Computed values

LaNbO4 (space group I41/a), self-trapped hole by r²SCAN -> self-trapping energy EST 0.49 eV, level energy relative to the VBM (E − E_VBM) 1.55 eV, lattice distortion energy 1.06 eV
TaTe4I (space group #2), small electron polaron by r2SCAN+rVV10 (remark: no self-trapped carrier was found) -> self-trapping energy EST 0.00 eV
Sc2S3 (space group #2), hole self-trapping by r²SCAN (remark: no self-trapped carrier was found) -> self-trapping energy EST 0.00 eV
Y2(CN2)3 (space group C2/m), self-trapped hole by r²SCAN -> self-trapping energy EST 0.38 eV, level energy relative to the VBM (E − E_VBM) 0.97 eV, lattice distortion energy 0.59 eV
Li(NH3)BH4 (space group #62), hole self-trapping by r2SCAN+rVV10 -> self-trapping energy EST 1.60 eV, level energy relative to the VBM (E − E_VBM) 3.52 eV, lattice distortion energy 1.92 eV
ordered In0.875Al0.125P (space group #216), hole self-trapping by r2SCAN+rVV10 (remark: no self-trapped carrier was found) -> self-trapping energy EST 0.00 eV
SrBe2N2 (space group #140), small electron polaron by r²SCAN (remark: no self-trapped carrier was found) -> self-trapping energy EST 0.00 eV
InF3 (space group #167), hole self-trapping by r²SCAN -> self-trapping energy EST 1.75 eV, level energy relative to the VBM (E − E_VBM) 4.02 eV, lattice distortion energy 2.27 eV, hopping barrier 0.14 eV
AgCuHgSiSe4 (space group #82), hole self-trapping by r²SCAN (remark: no self-trapped carrier was found) -> self-trapping energy EST 0.00 eV
CuInSeS (space group #9), small electron polaron by r²SCAN (remark: no self-trapped carrier was found) -> self-trapping energy EST 0.00 eV
BaTe4O9 (space group #15), small electron polaron by r²SCAN -> self-trapping energy EST 1.04 eV, level position below the CBM 2.74 eV, lattice distortion energy 1.70 eV, hopping barrier 0.43 eV
cubic perovskite SrSiO3, hole self-trapping by r²SCAN -> self-trapping energy EST 0.32 eV, level energy relative to the VBM (E − E_VBM) 1.36 eV, lattice distortion energy 1.04 eV, hopping barrier 0.06 eV
ordered ZnSe0.25S0.75 (space group #160), small electron polaron by r²SCAN (remark: no self-trapped carrier was found) -> self-trapping energy EST 0.00 eV
FrSc(SeO4)2 (space group #147), small electron polaron by r²SCAN -> self-trapping energy EST 1.53 eV, level position below the CBM 3.71 eV, lattice distortion energy 2.18 eV, hopping barrier 0.92 eV
CuZn2GaS4 (space group #121), small electron polaron by r²SCAN (remark: no self-trapped carrier was found) -> self-trapping energy EST 0.00 eV
C7H10Al3FNO12P3 (space group #2), small electron polaron by r2SCAN+rVV10 -> self-trapping energy EST 0.46 eV, level position below the CBM 1.07 eV, lattice distortion energy 0.61 eV
Sr7Hf(BO3)6 (space group #148), hole self-trapping by r²SCAN -> self-trapping energy EST 1.04 eV, level energy relative to the VBM (E − E_VBM) 2.49 eV, lattice distortion energy 1.45 eV
Te2O3F2 (space group #2), small electron polaron by r2SCAN+rVV10 -> self-trapping energy EST 0.79 eV, level position below the CBM 2.72 eV, lattice distortion energy 1.93 eV, hopping barrier 0.55 eV
La2MgZnTe5 (space group #36), hole self-trapping by r2SCAN+rVV10 (remark: no self-trapped carrier was found) -> self-trapping energy EST 0.00 eV
La6WO12 (space group #148), small electron polaron by r²SCAN -> self-trapping energy EST 0.84 eV, level position below the CBM 1.84 eV, lattice distortion energy 1.00 eV
monoclinic Bi4Ti3O12, small electron polaron by r²SCAN -> self-trapping energy EST 0.25 eV, level position below the CBM 0.74 eV, lattice distortion energy 0.49 eV
BaAu2SnS4 (space group #20), small electron polaron by r2SCAN+rVV10 (remark: no self-trapped carrier was found) -> self-trapping energy EST 0.00 eV
Sr3P4 (space group #43), small electron polaron by r2SCAN+rVV10 (remark: no self-trapped carrier was found) -> self-trapping energy EST 0.00 eV
MgCdZn2Te4 (space group I-42m), self-trapped electron by r2SCAN+rVV10 (remark: no self-trapped carrier was found) -> self-trapping energy EST 0.00 eV